Calculations on Ti_{Nb} in 1T-NbTe2 (P-3m1) (1-in-9 replacement) with r²SCAN+SOC yield a density of states within about 0.4 eV of the Fermi level of 0.585 states/eV per atom.
Calculations on the (110) facet of tetragonal NiCoRu (I4mm) (film thickness 10.8 Å) with HSE03 yield a density of states within about 0.2 eV of the Fermi level of 0.456 states/eV per atom, a spin polarisation near the Fermi level of -23.99 % and a largest spin moment on one atom of 2.387 μB.
With PET-OMat-S (machine-learned potential), we obtain for Cs3KNa4Se2Te2 (I4mm) a transverse speed of sound in a polycrystal of 1.507 km/s and an elastic Debye temperature of 149.9 K.
Calculations on the (100) facet of tetragonal Nb2TaGe2 (P4/mbm) (film thickness 3.4 Å) with r²SCAN+SOC yield a work function of 4.34 eV.